1. Ni3FeTmB4 (Pmn21, #31): PBE V/N 9.8 Å^3/atom
2. VOsF8 (P-1, #2): r²SCAN+U (remark: the magnetic order is undecided) total magnetic moment per atom 0.00 μB per atom
3. TaOsGe (Pnma): PBE formation energy from the elements -0.19 eV atom⁻¹
4. GaFe4CoO8 (R3m, #160): r²SCAN+U V/N 10.7 Å^3/atom
5. LuNpF8 (P422): r2SCAN V/N 12.5 Å^3/atom
6. CuAgSe (Cmcm, #63): AFQMC on cohesion (with the RPA's size correction) E_coh (AFQMC) 3.10 eV atom⁻¹, ratio of the correlation contribution to the total cohesive energy 56 %
7. alpha-Li3N: r2SCAN formation energy from the elements -0.45 eV atom⁻¹; vs lab value: formation enthalpy = -39.42 kcal/mol (298.15 K, weighted mean of two determinations, solution calorimetry)
8. Cs2MgC2O6 (R-3m, #166): r²SCAN+rVV10 computed band-gap energy 4.72 eV
9. TaB (Fm-3m): PBE total magnetic moment per atom 0.00 μB per atom
10. FeMgO2 (C2/c, #15): r²SCAN+U computed band-gap energy 2.57 eV
11. BaGeTeO6 (P312, #149): G₀W₀@r²SCAN (with r²SCAN's spin-orbit coupling added) computed direct bandgap E_g,dir (G0W0 with SOC) 6.11 eV, computed difference between the direct and fundamental band gaps (G0W0+SOC) 0.17 eV
12. PtGe2O6 (P42/mnm): HSE06 computed minimum direct band gap 3.46 eV